- gaseous W(CH3O)3F3: ωB97X-D3(BJ) total dipole moment 3.92 D
- gaseous Nb(SiH3)(CO)4: ωB97X-D3(BJ) total dipole moment 3.34 D